DFT results

Compound & Method & Remark & Migration barrier of the interstitial N (along [-111]) [eV] & Migration barrier of the interstitial N (along [1-45]) [eV] \\
\hline
diffusion of nitrogen along a Σ7 (321)[-111] symmetrical tilt grain boundary in face-centered cubic rhodium & r2SCAN & this method missed its lab check & 0.74 & 0.87 \\